DFT results

| compound | system | method | remark | transition level above valence band (0/-1) [eV] | transition level below conduction band (0/-1) [eV] |
|---|---|---|---|---|---|
| trirutile-type Li2GeF6 | Ga-for-Ge substitution (GaGe) | r²SCAN with HSE06 band edges | further charges may be stable | 3.24 | 5.57 |